Substitutional F on the O site complexed with substitutional Sr on the La site in A-type lanthana (charge 0, on the O site with 6 La at 2.73 Å, atom: Sr with 6 O at 2.40 to 2.85 Å and 1 F at 2.80 Å, part of the defect) was studied in r2SCAN, where its Bader charge of Sr (ground state) equals 1.58 e.
An O vacancy in alpha-quartz germania (net magnetization 1 μB (q = +1), 0 μB (q = 0), metastable geometry for q = +1) was studied in HSE06 (remark: one charge is never the lowest (negative U); such energies were too low in their lab check), where its vertical emission energy if radiative (electron capture at charge +1) equals 2.53 eV, its vertical photoionization energy (electron release from charge 0) equals 5.53 eV, its vertical emission energy if radiative (hole capture at charge 0) equals 0.05 eV and its vertical photoionization energy (hole release from charge +1) equals 3.05 eV.
Substitutional Li on the Al site complexed with substitutional Ti on the Al site in aluminum nitride (charge +1, spin 1, about C1 symmetry, nucleus: Al with 4 N at 1.86 to 1.89 Å, 1.89 Å from the atom with the most spin) was studied in PBEsol on HSE06 geometries (remark: the ground state is unsure; the isotropic part lacks core polarization), where its isotropic ²⁷Al hyperfine coupling a equals -10.6 MHz and its axial ²⁷Al hyperfine coupling b (A∥ = a + 2b) equals 0.32 MHz.
a shorted capacitor of polar (Pca21) Hf0.5Zr0.5O2 (111) between Rh(111) electrodes (6 cation planes thick, ordered alloy, fcc Rh strained to fit the film, abrupt single-domain model, polarization counted from cubic fluorite, with 1/2 O removed for each outermost cation at its top interface, at the top electrode) was studied in r²SCAN+rVV10 (remark: this method missed its lab check; includes any change in the interface's bonding), where its change in the electron barrier on polarization switching (pointing away from the electrode minus toward it) equals -0.08 eV and its effective screening length equals -0.011 Å.
Within RPBE//rev-vdW-DF2, an adlayer of Cp on Al-terminated D023-ZrAl3(110) (lateral cell area: 2.45 nm²) (remark: not checked against measurements) is found to have a mean formation energy per adsorbate (3.7 per nm², against CH4(g) and H2(g)) of 6.68 eV, a mean formation energy per adsorbate (4.1 per nm², against CH4(g) and H2(g)) of 6.83 eV, a mean formation energy per adsorbate (4.5 per nm², against CH4(g) and H2(g)) of 7.03 eV and a mean formation energy per adsorbate (4.9 per nm², against CH4(g) and H2(g)) of 7.29 eV.
the aqueous oxidation of the Si-Si bond of Si(NH2)3-SiH3 (a cluster model of silicon-rich nitride) by HO2⁻ (reactants plus 3 explicit H2O, etchant conc. 1 M, multistep oxidative route) was studied in ωB97M-V/C-PCM//B3LYP-D4 (remark: this method missed its lab check), where its Gibbs energy of the reactant complex relative to the separated reactants (25 °C) equals 28.1 kJ/mol, its Gibbs energy of the first transition state relative to the separated reactants (Si-O forms, 25 °C) equals 38.2 kJ/mol, its Gibbs energy of the intermediate relative to the separated reactants (adduct, 25 °C) equals 21.5 kJ/mol, its Gibbs energy of the second transition state relative to the separated reactants (Si-O forms, Si-Si breaks and O-O breaks, 25 °C) equals 27.7 kJ/mol and its Gibbs energy of the product complex relative to the separated reactants (25 °C) equals -548.5 kJ/mol.
Within r²SCAN+rVV10, polar orthorhombic (Pca21) HfO2 with Y on 12.5% of the cation sites and compensating vacancies on 3.12% of the O sites, with the dopants filling adjacent cation planes in turn, normal to the polar phase's b axis (stress-free, Hf28Y4O62 cell, lowest unconstrained path found for polarization reversal in 32 formula units) (remark: not checked against measurements) is found to have a switching barrier of 46.6 meV per formula unit.
The band of the symmetric C-H stretch of CH3 bonded to N (3 modes per cell) at the reacting site before the step N-Hf(NH2)(NMe2)2* + NH3 → N-Hf(NH2)2(NMe2)* + HNMe2 (earlier: Hf(NMe2)4 binds at N-H and loses NMe2 as HNMe2, then NH3 replaces the grafted group's NMe2 with NH2, releasing HNMe2) on (0001) face of beta-Si3N4 carrying 6.0 NH2 sites and 6.0 NH sites per nm² (A_cell = 1.5 nm²) was studied in rev-vdW-DF2, where its mean length of the stretching bonds equals 1.113 Å.